First-principles data

formula  system  method  remark  result
cleavage of the Si–C bond in Si(CH2SiH3)2F-CH2SiH3 (model cluster for SiC or SiCO) by aqueous OH⁻  extra explicit waters: 3, etchant: 1 M, mechanism: associative  r2SCAN-D4/SMD//B3LYP-D4  this method missed its lab check; the change with temperature is unreliable  log10 of the pseudo-first-order Eyring rate constant per bond in s⁻¹ at 80 °C and 1 mol/L etchant -3.9
the aqueous oxidation of the Si-Si bond of SiH(OH)-SiH2 in the ring SiH(OH)(SiH2)4 (a cluster model of amorphous silicon) by peracetic acid  3 further explicit waters, etchant at 1 mol/L, multistep oxidation  LC-ωPBE-D3(BJ)/SMD//B3LYP-D4  this method missed its lab check; the change with temperature is unreliable  log10 of the pseudo-first-order Eyring rate constant per bond in s⁻¹ at 80 °C and 1 mol/L etchant -2.7
the aqueous cleavage of the Si-C bond of Si(OH)3-CH3 (a cluster model of a low-k organosilicate) by water (helped by NH3)  3 further explicit waters, etchant at 1 mol/L, associative path  LC-ωPBE-D3(BJ)/SMD//B3LYP-D4  this method missed its lab check; the change with temperature is unreliable  log10 of the pseudo-first-order Eyring rate constant per bond in s⁻¹ at 80 °C and 1 mol/L etchant -14.3
aqueous cleavage of the Si-Sb bond of SiH2(OH)-SbH2 (a cluster model of antimony-doped silicon) by OH⁻  extra explicit waters: 3, etchant: 1 M, mechanism: associative  r2SCAN-D4/SMD//B3LYP-D4  this method missed its lab check; the change with temperature is unreliable  log10 of the pseudo-first-order Eyring rate constant per bond in s⁻¹ at 80 °C and 1 mol/L etchant 4.7
Si–O bond cleavage in Si(OSiH3)2F-OSiH3 (a cluster model of SiO2) by aqueous F⁻ in the presence of NH4⁺  reactants plus 3 explicit H2O, preformed etchant complex conc. 1 M, associative mechanism  PBE0-D3(BJ)/SMD//B3LYP-D4  this method missed its lab check; the change with temperature is unreliable  log10 of the pseudo-first-order Eyring rate constant per bond in s⁻¹ at 80 °C and 1 mol/L preassociated etchant -0.5
NH3-assisted H2O2 oxidation of the Si-Si bond of the Si model cluster Si(OH)3-SiH3 in aqueous solution  extra explicit H2O: 3, etchant: 1 M and preassociated, oxidation: multistep  ωB97M-V/C-PCM//B3LYP-D4  this method missed its lab check; the change with temperature is unreliable  log10 of the pseudo-first-order Eyring rate constant per bond in s⁻¹ at 80 °C and 1 mol/L preassociated etchant 3.1
the aqueous cleavage of the In-O bond of In(OH)2(H2O)-OIn(OH)2(H2O) (a cluster model of In2O3) by acetic acid  3 further explicit waters, etchant at 1 mol/L, a path on which the metal first binds the new group  ωB97M-V/C-PCM//B3LYP-D4  this method missed its lab check; the change with temperature is unreliable; the metal has fewer neighbors than in many solids, so may react far more easily than its film; the metal may hold too few waters; ωB97M-V's barriers on metals are below measured ones; forms with a further bridge, which can be much lower, were left out  log10 of the pseudo-first-order Eyring rate constant per bond in s⁻¹ at 80 °C and 1 mol/L etchant 6.3
rupture of the Si–O bond of SiH2(SiH3)-OH, a molecular model of silicon, by H3PO4 in aqueous medium  extra explicit waters: 3, etchant: 1 M, mechanism: associative  r2SCAN-D4/SMD//B3LYP-D4  this method missed its lab check; the change with temperature is unreliable  log10 of the pseudo-first-order Eyring rate constant per bond in s⁻¹ at 80 °C and 1 mol/L etchant 4.1; log10 of the pseudo-first-order Eyring rate constant per bond in s⁻¹ at 160 °C and 1 mol/L etchant 4.1
aqueous-phase reaction of H2O2 with the titanium silicate model cluster Ti(OH)3–OSi(OH)3 that breaks the Ti–O bond but preserves the O–O bond  3 additional explicit waters, etchant concentration 1 mol/L, via initial coordination of the entering group to the metal  ωB97M-V/C-PCM//B3LYP-D4  this method missed its lab check; the change with temperature is unreliable; a lower path may exist; the metal has fewer neighbors than in many solids, so may react far more easily than its film; the metal may hold too few waters; ωB97M-V's barriers on metals are below measured ones; forms with a further bridge, which can be much lower, were left out  log10 of the pseudo-first-order Eyring rate constant per bond in s⁻¹ at 80 °C and 1 mol/L etchant 4.9
the aqueous cleavage of the Si-O bond of Si(OCH3)2(CH2OC(O)(CH2CH2CH3))-OCH3 by OH⁻  3 further explicit waters, etchant at 1 mol/L, associative path  PBE0-D3(BJ)/SMD//B3LYP-D4  this method missed its lab check; the change with temperature is unreliable  log10 of the pseudo-first-order Eyring rate constant per bond in s⁻¹ at 80 °C and 1 mol/L etchant 0.7
reaction of the F⁻ anion with Sn(OH)3–OSn(OH)3 (model compound for SnO2) that cleaves the Sn–O linkage in water  4 additional explicit waters, etchant concentration 1 mol/L, via initial coordination of the entering group to the metal  r2SCAN-D4/SMD//B3LYP-D4  this method missed its lab check; the change with temperature is unreliable; the metal has fewer neighbors than in many solids, so may react far more easily than its film; the metal may hold too few waters; ωB97M-V's barriers on metals are below measured ones; forms with a further bridge, which can be much lower, were left out  log10 of the pseudo-first-order Eyring rate constant per bond in s⁻¹ at 80 °C and 1 mol/L etchant 5.4
reaction SiH(OSiH3)(SiH3)-SiH3 + OH⁻ (Si-Si cleavage, aqueous, Si native oxide cluster model)  extra explicit waters: 3, etchant: 1 M, mechanism: associative  PBE0-D3(BJ)/SMD//B3LYP-D4  this method missed its lab check; the change with temperature is unreliable; rough, as its top isn't a saddle  log10 of the pseudo-first-order Eyring rate constant per bond in s⁻¹ at 80 °C and 1 mol/L etchant 5.8
reaction in water in which HF, acting with acetic acid, cleaves the Si–O bond of a Si(OH)2F-OSi(OH)3 cluster used to model SiO2  reactants plus 3 explicit H2O, preformed etchant complex conc. 1 M, associative mechanism  r2SCAN-D4/SMD//B3LYP-D4  this method missed its lab check; the change with temperature is unreliable  log10 of the pseudo-first-order Eyring rate constant per bond in s⁻¹ at 80 °C and 1 mol/L preassociated etchant 6.4
the aqueous cleavage of the Si-O bond of SiF3-OSiH3 (a cluster model of SiO2) by F⁻  3 further explicit waters, etchant at 1 mol/L, associative path  PBE0-D3(BJ)/SMD//B3LYP-D4  this method missed its lab check; the change with temperature is unreliable; rough, as its top isn't a saddle  log10 of the pseudo-first-order Eyring rate constant per bond in s⁻¹ at 80 °C and 1 mol/L etchant 3.8
OH⁻-induced rupture of the Si–F bond of Si(OH)3-F in aqueous media  extra explicit waters: 3, etchant: 1 M, mechanism: associative  LC-ωPBE-D3(BJ)/SMD//B3LYP-D4  this method missed its lab check; the change with temperature is unreliable  log10 of the pseudo-first-order Eyring rate constant per bond in s⁻¹ at 80 °C and 1 mol/L etchant 5.6
SiGe cluster model Ge(GeH3)2(SiH3)-H undergoing Ge-H oxidation by aqueous HO2⁻  concerted oxidation with 3 additional explicit waters, etchant concentration 1 mol L⁻¹  r2SCAN-D4/SMD//B3LYP-D4  this method missed its lab check; the change with temperature is unreliable; B3LYP-D4 and ωB97M-V disagree, so the saddle may be misplaced; ωB97M-V's barriers for Ge and SiGe are far above those from measured etch rates  log10 of the pseudo-first-order Eyring rate constant per bond in s⁻¹ at 80 °C and 1 mol/L etchant 1.7
aqueous oxidation of the Si-Si bond of SiH2(OH)-SiH2CH3 (a cluster model of carbon-doped silicon) by peracetic acid  explicit solvation by 3 extra waters, 1 molar etchant, oxidation in more than one elementary step  PBE0-D3(BJ)/SMD//B3LYP-D4  this method missed its lab check; the change with temperature is unreliable  log10 of the pseudo-first-order Eyring rate constant per bond in s⁻¹ at 80 °C and 1 mol/L etchant 1.0
aqueous cleavage of the Al-O bond of Al(OH)2(H2O)-OSi(OH)3 (a cluster model of a silicate of Al) by water  hydrolytic cleavage in neat water with 3 additional explicit waters  r2SCAN-D4/SMD//B3LYP-D4  this method missed its lab check; the change with temperature is unreliable; the metal has fewer neighbors than in many solids, so may react far more easily than its film; the metal may hold too few waters; ωB97M-V's barriers on metals are below measured ones; forms with a further bridge, which can be much lower, were left out  per-bond log10 TST rate (rate in s⁻¹) in water alone at T = 80 °C 6.8; per-bond log10 TST rate (rate in s⁻¹) in water alone at T = 160 °C 7.8
aqueous cleavage of the B-O bond of [B(OH)F2-OSiH3]⁻ (a cluster model of borosilicate glass) by F⁻  3 additional explicit water molecules, 1 M etchant, dissociative pathway  PBE0-D3(BJ)/SMD//B3LYP-D4  this method missed its lab check; the change with temperature is unreliable; continuum solvation is poor at so high a charge  log10 of the pseudo-first-order Eyring rate constant per bond in s⁻¹ at 80 °C and 1 mol/L etchant -6.6
the aqueous cleavage of the Si-N bond of Si(OSiH3)2(NH2)-NHSiH3 (a cluster model of silicon oxynitride) by water  3 further explicit waters, in pure water, associative path  ωB97M-V/C-PCM//B3LYP-D4  this method missed its lab check; the change with temperature is unreliable; ωB97M-V's Si-N barriers are far below those from measured etch rates  per-bond log10 TST rate (rate in s⁻¹) in water alone at T = 80 °C -2.8; per-bond log10 TST rate (rate in s⁻¹) in water alone at T = 160 °C -2.0
the aqueous cleavage of the Si-O bond of SiF3-OPO(OH)2 (a cluster model of phosphosilicate glass) by water  3 further explicit waters, in pure water, associative path  LC-ωPBE-D3(BJ)/SMD//B3LYP-D4  this method missed its lab check; the change with temperature is unreliable  per-bond log10 TST rate (rate in s⁻¹) in water alone at T = 80 °C 9.3; per-bond log10 TST rate (rate in s⁻¹) in water alone at T = 160 °C 10.0
aqueous cleavage of the Si-Si bond of Si(NH2)3-SiH3 (a cluster model of silicon-rich nitride) by HF  extra explicit waters: 3, etchant: 1 M, mechanism: associative  DLPNO-CCSD(T)/CBS//B3LYP-D4 plus ωB97M-V/SMD solvation  this method missed its lab check; the change with temperature is unreliable; probably overstates the barrier, as another protonated group would leave first  log10 of the pseudo-first-order Eyring rate constant per bond in s⁻¹ at 80 °C and 1 mol/L etchant 2.8
wet chemical oxidation of the Si-Si bond of Si(OH)3-SiH3 (Si cluster model) with aqueous HOCl  concerted oxidation with 3 additional explicit waters, etchant concentration 1 mol L⁻¹  r2SCAN-D4/SMD//B3LYP-D4  this method missed its lab check; the change with temperature is unreliable  log10 of the pseudo-first-order Eyring rate constant per bond in s⁻¹ at 80 °C and 1 mol/L etchant 2.6
Ge–Ge bond scission by HF2⁻ in water for the germanium model cluster Ge(GeH3)F2–GeH3  extra explicit waters: 3, etchant: 1 M, mechanism: associative  LC-ωPBE-D3(BJ)/SMD//B3LYP-D4  this method missed its lab check; the change with temperature is unreliable; the vibrations don't confirm a saddle; B3LYP-D4 and ωB97M-V disagree, so the saddle may be misplaced; ωB97M-V's barriers for Ge and SiGe are far above those from measured etch rates  log10 of the pseudo-first-order Eyring rate constant per bond in s⁻¹ at 80 °C and 1 mol/L etchant -11.0
the aqueous cleavage of the Si-O bond of Si(OSiH3)2(OH)-OSiH3 (a cluster model of SiO2) by HF with H3PO4  3 further explicit waters, etchant at 1 mol/L, its parts already together, associative path  LC-ωPBE-D3(BJ)/SMD//B3LYP-D4  this method missed its lab check; the change with temperature is unreliable  log10 of the pseudo-first-order Eyring rate constant per bond in s⁻¹ at 80 °C and 1 mol/L preassociated etchant 1.2; log10 of the pseudo-first-order Eyring rate constant per bond in s⁻¹ at 160 °C and 1 mol/L preassociated etchant 1.3
aqueous cleavage of the Si-O bond of Si((CH2)3NH2)(OH)2-OSiH3 (a cluster model of a low-k film or a silane's monolayer) by HF  extra explicit waters: 3, etchant: 1 M, mechanism: associative  PBE0-D3(BJ)/SMD//B3LYP-D4  this method missed its lab check; the change with temperature is unreliable  log10 of the pseudo-first-order Eyring rate constant per bond in s⁻¹ at 80 °C and 1 mol/L etchant 4.1
aqueous cleavage of the Ge-Ge bond of GeH2(GeH3)-GeH3 (a cluster model of germanium) by HF with H3O⁺  3 additional explicit water molecules, 1 M preassociated etchant, direct pathway without adduct formation  r2SCAN-D4/SMD//B3LYP-D4  this method missed its lab check; the change with temperature is unreliable; ωB97M-V's barriers for Ge and SiGe are far above those from measured etch rates  log10 of the pseudo-first-order Eyring rate constant per bond in s⁻¹ at 80 °C and 1 mol/L preassociated etchant -14.2
aqueous oxidation of the Si-As bond of SiH2(OH)-AsH2 (a cluster model of arsenic-doped silicon) by H2O2  explicit solvation by 3 extra waters, 1 molar etchant, oxidation in more than one elementary step  LC-ωPBE-D3(BJ)/SMD//B3LYP-D4  this method missed its lab check; the change with temperature is unreliable  log10 of the pseudo-first-order Eyring rate constant per bond in s⁻¹ at 80 °C and 1 mol/L etchant -5.6
aqueous cleavage of the B-O bond of B(OH)2-OSi(OH)3 (a cluster model of borosilicate glass) by water (helped by NH4⁺)  extra explicit waters: 3, etchant: 1 M, mechanism: associative  PBE0-D3(BJ)/SMD//B3LYP-D4  this method missed its lab check; the change with temperature is unreliable  log10 of the pseudo-first-order Eyring rate constant per bond in s⁻¹ at 80 °C and 1 mol/L etchant 2.6
aqueous cleavage of the Ge-H bond of GeH(GeH3)2-H (a cluster model of germanium) by F⁻ with NH4⁺  3 additional explicit water molecules, 1 M preassociated etchant, direct pathway without adduct formation  LC-ωPBE-D3(BJ)/SMD//B3LYP-D4  this method missed its lab check; the change with temperature is unreliable; ωB97M-V's barriers for Ge and SiGe are far above those from measured etch rates  log10 of the pseudo-first-order Eyring rate constant per bond in s⁻¹ at 80 °C and 1 mol/L preassociated etchant -10.9
cleavage of the Ge–Si bond by HF in water for the Ge(SiH3)2F-SiH3 cluster model of SiGe  extra explicit waters: 3, etchant: 1 M, mechanism: associative  LC-ωPBE-D3(BJ)/SMD//B3LYP-D4  this method missed its lab check; the change with temperature is unreliable; ωB97M-V's barriers for Ge and SiGe are far above those from measured etch rates  log10 of the pseudo-first-order Eyring rate constant per bond in s⁻¹ at 80 °C and 1 mol/L etchant -13.3
Si(CH3)2(OH)–OSiH3 + HF2⁻(aq) (Si–O cleavage, low-k SiCOH cluster model)  extra explicit waters: 3, etchant: 1 M, mechanism: associative  LC-ωPBE-D3(BJ)/SMD//B3LYP-D4  this method missed its lab check; the change with temperature is unreliable  log10 of the pseudo-first-order Eyring rate constant per bond in s⁻¹ at 80 °C and 1 mol/L etchant 0.0